{"compound": "wurtzite CdS (P63mc) with I on 2.78% of the S sites (5.5×10²⁰ cm⁻³)", "system": "periodic array of neutral dopants, at the undoped r2SCAN+rVV10 lattice", "method": "r2SCAN", "remark": "the same calculation in HSE06 missed its lab check", "relative change in optical effective mass due to spin-orbit coupling for the undoped host with rigid bands at the same electron density [%]": 0.0}
{"compound": "cubic ZnS (F-43m) doped with Cl on 6.25% of the S sites (1.6×10²¹ cm⁻³)", "system": "host at its undoped r2SCAN lattice constants, with an ordered array of neutral impurities", "method": "r2SCAN", "remark": "the same calculation in HSE06 missed its lab check", "relative change in optical effective mass due to spin-orbit coupling for the undoped host with rigid bands at the same electron density [%]": 0.0}
{"compound": "BP (space group F-43m) doped with S to 1.3×10²¹ cm⁻³ (3.12% substitution of P)", "system": "host at its undoped r2SCAN lattice constants, with an ordered array of neutral impurities", "method": "r2SCAN", "remark": "the same calculation in HSE06 missed its lab check", "relative change in optical effective mass due to spin-orbit coupling for the undoped host with rigid bands at the same electron density [%]": 0.0}
{"compound": "Zn2SnO4 (P4122) doped with Si on 3.12% of the Zn sites (7.7×10²⁰ cm⁻³)", "system": "q = 0 dopants repeated periodically, site bonded to 4 O, r2SCAN lattice constants of the undoped host, site point group 2", "method": "r2SCAN", "remark": "the same calculation in HSE06 missed its lab check; another form is close in energy, and other methods may prefer it", "relative change in optical effective mass due to spin-orbit coupling for the undoped host with rigid bands at the same electron density [%]": 0.0}
{"compound": "InAlP2:Te (space group P-4m2) with Te substituting 3.12% of P, [Te_P] = 6.8×10²⁰ cm⁻³", "system": "periodically doped ordered alloy, neutral impurities, r2SCAN cell parameters from before doping", "method": "r2SCAN", "remark": "the same calculation in HSE06 missed its lab check", "relative change in optical effective mass due to spin-orbit coupling for the undoped host with rigid bands at the same electron density [%]": 1}
{"compound": "cubic SrTiO3 (Pm-3m) doped with F on 4.17% of the O sites (2.1×10²¹ cm⁻³)", "system": "host at its undoped r2SCAN lattice constants, with an ordered array of neutral impurities", "method": "r2SCAN", "remark": "the same calculation in HSE06 missed its lab check; forms that distort the whole host were lower", "relative change in optical effective mass due to spin-orbit coupling for the undoped host with rigid bands at the same electron density [%]": 0.0}
{"compound": "GaN:Hf (P63mc, [Hf] = 1.2×10²¹ cm⁻³, 2.78% of Ga sites)", "system": "host at its undoped r2SCAN lattice constants, with an ordered array of neutral impurities", "method": "r2SCAN", "remark": "the same calculation in HSE06 missed its lab check", "relative change in optical effective mass due to spin-orbit coupling for the undoped host with rigid bands at the same electron density [%]": 0.0}